Computed values

We ran SCAN+rVV10 on a neutral Se vacancy in Sc3Se [Pnma] (32-atom cell, Se-rich) (remark: doubtful: it includes the strain energy of another functional's geometry) and found that its defect formation enthalpy ΔH_f is 4.50 eV.

We ran SG4 on a Nᵢ (q = 0) center in CaAu₆Zn₆ [P6/mmm, #191] (39-atom cell, from the pure elements) (remark: doubtful: it includes the strain energy of another functional's geometry) and found that its defect formation enthalpy ΔH_f is 2.28 eV.

We ran BEEF-vdW on an Oᵢ (q = 0) center in perovskite LaZrNO₂ (40-atom cell, from the pure elements) (remark: doubtful: it includes the strain energy of another functional's geometry) and found that its defect formation enthalpy ΔH_f is -0.87 eV.

When a neutral Zn-on-V antisite in Hf2VZn [P4/mmm] (32-atom cell, from the pure elements) is calculated with PET-OMat-S (machine-learned potential), the defect formation enthalpy ΔH_f is -0.52 eV.